{"compound": "Zr₃HfSe₆Te₂", "space_group": "P3m1", "system": "neutral vacancy on the Se sublattice (site 2 of 6), vs. pure elements, 36 atoms/cell", "method": "r²SCAN", "remark": "doubtful: it includes the strain energy of another functional's geometry", "E_f [eV]": 4.03}
{"compound": "MnSr₂Ge₂O₇ melilite", "system": "neutral Ge-on-Sr antisite, vs. pure elements, 48 atoms/cell", "method": "SOGGA", "remark": "doubtful: it includes the strain energy of another functional's geometry", "E_f [eV]": 4.90}
{"compound": "In6P2As3Sb", "space_group": "P1", "system": "neutral In vacancy (site 6 of 6), 24-atom cell, from the pure elements", "method": "r2SCAN+D3(BJ)", "E_f [eV]": 3.69}
{"compound": "iridium indium oxide (IrIn₈O₈)", "space_group": "I4/mmm", "system": "neutral C at an interstitial site, vs. pure elements, 34 atoms/cell", "method": "r²SCAN", "E_f [eV]": 1.24}
{"compound": "Sr₆IrRh intermetallic", "space_group": "Amm2", "system": "neutral vacancy on the Sr sublattice (site 2 of 4), vs. pure elements, 24 atoms/cell", "method": "r2SCAN+D3(BJ)-ATM+SOC", "remark": "doubtful: it includes the strain energy of another functional's geometry", "E_f [eV]": 2.19}
{"compound": "Pd6AuSb2", "space_group": "C2/m", "system": "neutral Au vacancy, 36-atom cell, from the pure elements", "method": "BEEF-vdW", "remark": "doubtful: it includes the strain energy of another functional's geometry", "E_f [eV]": -0.32}
{"compound": "CaH₂O₂-II", "system": "neutral vacancy on the O sublattice (5-fold site), vs. pure elements, 40 atoms/cell", "method": "HSE06", "E_f [eV]": 4.07}
{"compound": "hafnium zirconium silver nitride (Hf₂ZrAgN)", "space_group": "P4/mmm", "system": "neutral Hf-on-Zr antisite, vs. pure elements, 30 atoms/cell", "method": "vdW-DF2", "remark": "doubtful: it includes the strain energy of another functional's geometry", "E_f [eV]": 0.05}
{"compound": "YZr3N4", "space_group": "Cmmm", "system": "neutral N vacancy (next to 1 Y and 5 Zr), 32-atom cell, from the pure elements", "method": "r²SCAN", "E_f [eV]": 3.76}
{"compound": "NbMoN2", "space_group": "Pmma", "system": "neutral N interstitial, 32-atom cell, from the pure elements", "method": "PET-MAD-S 1.6 (machine-learned potential)", "E_f [eV]": 1.97}
{"compound": "Ti₃Mo₂Ni intermetallic", "space_group": "P4/mmm", "system": "neutral vacancy on the Mo sublattice, vs. pure elements, 24 atoms/cell", "method": "r²SCAN", "E_f [eV]": 1.91}
{"compound": "Ga₆PSb₅", "space_group": "Pmm2", "system": "neutral Sb interstitial, vs. pure elements, 24 atoms/cell", "method": "PBEsol", "remark": "doubtful", "E_f [eV]": 2.72}